{"formula": "TaRhNi₂", "sg": "Amm2, no. 38", "case": "neutral vacant Ni site (Va_{Ni}) (site 2 of 3), 32-site supercell", "xc": "DFT (PBEsol)", "electronic density of states near the Fermi level (within about 0.4 eV) [states/eV per atom]": 0.488}
{"formula": "HfZrSbAs", "sg": "P3̄m1, no. 164", "xc": "optB88-vdW", "electronic density of states near the Fermi level (within about 0.4 eV) [states/eV per atom]": 0.323}
{"formula": "Y₃Fe₄Ga₄", "sg": "I4̄2m, no. 121", "case": "neutral antisite Ga on the Fe sublattice (Ga_{Fe}), 33-site supercell", "xc": "DFT (r2SCAN)", "electronic density of states near the Fermi level (within about 0.4 eV) [states/eV per atom]": 0.639, "spin polarization near the Fermi level [%]": -18.03, "largest on-site spin moment [μB]": 2.646}
{"formula": "Mo₃Se₃I", "sg": "R3̄, no. 148", "case": "neutral antisite Se on the I sublattice (Se_{I}), 28-site supercell", "xc": "BEEF-vdW", "electronic density of states near the Fermi level (within about 0.4 eV) [states/eV per atom]": 0.553}